Crystal  Space group  Method  V/N [A^3/atom]
tetragonal BaAgSbO4  P-42c  SevenNet-0+D3(BJ) (machine-learned potential)  23.5